| Formula | Symmetry | Functional | Remark | Highest zone-center phonon frequency [cm-1] |
|---|---|---|---|---|
| FeCo3Ni3 | R3m | SevenNet-0 (machine-learned potential) | without LO-TO splitting | 311 |
| Ti2Co3Cu | R-3m, no. 166 | PBEsol | without LO-TO splitting | 407 |